- aqueous [GeCl2(OH)2(H2O)], trigonal bipyramidal, singlet: B3LYP-D4/C-PCM with no outer waters shortest Ge–Cl bond distance 2.181 Å, maximum bond length r_max(Ge–Cl) 2.268 Å, Ge–OH distance 1.784 Å, r(Ge–O_water) 2.149 Å